formula  symmetry  system  theory  remark  result
Rh<sub>4</sub>Bi<sub>3</sub>PS<sub>4</sub>  #146  -  MACE-MPA-0+D3(BJ) (machine-learned potential)  -  ΔE<sub>f</sub> -0.6 eV/atom
CrIr  #123  (1 0 1) face, 8.6 Å thick  HISS  doubtful: it includes the strain energy of another functional's geometry  specific surface energy 2.9 J m⁻²